First-principles data

* a-SiO2 slab with 4.1 surface OH per nm², reaction O-[C4H12NSi]* + Ti(NMe2)4 → O-Ti(NMe2)3* + [C4H12NSi]NMe2 (Ti(NMe2)4 = tetrakis(dimethylamido)titanium) at a full inhibitor layer of bis(dimethylamino)dimethylsilane (bound by SiMe2(NMe2)2 + H* → SiC4H12N* + C2H7N; 2.1 per nm²), lateral cell area: 1.45 nm²: optB88-vdW//r2SCAN+rVV10 (remark: not checked against measurements; an unconfirmed saddle; one patch of a glass that a learned potential made; the slab has a lower form) ETS relative to the separated reactants 1.23 eV, energy barrier with respect to the adsorbed state 2.21 eV